Simulation summary

We ran HSE06 on ScRh2NiB (P4/mmm) (biaxially strained by -1.5% in the (110) plane) and found that its volume is 12.6 Å³ per atom.